Simulation summary

Calculations on the initial uptake of MoF6 with no inhibitor on bare Mo(110) surface versus an amorphous Si₃N₄ surface with 4.3 NH₂ per nm² and 4.3 NH per nm² (partial pressure of the precursor: 10 Pa) with transition-state theory on optB88-vdW//r²SCAN+rVV10 (no better than guessing on published processes) (remark: r2SCAN+rVV10 missed its lab check on sticking probabilities; first steps on ideal surfaces, not a film's selectivity; one patch of a glass that a learned potential made; the slab has a lower form; this approach missed its lab check on selectivity; uptake on Mo(110) may be too high) yield a log10(R_Mo(110)/R_Si₃N₄) for uptake at 250 °C of 0.5 and a log10(R_Mo(110)/R_Si₃N₄) for uptake at 400 °C of 1.8.